RPBE gives a (130) slab of orthorhombic CuTi3O (#63) an adsorption energy of atomic oxygen at the GGA-RPBE level of -2.68 eV.